* Cl$_4$Te (space group C2/c, #15): B3LYP (remark: it relaxed far from the starting structure) theoretical least direct gap 4.63 eV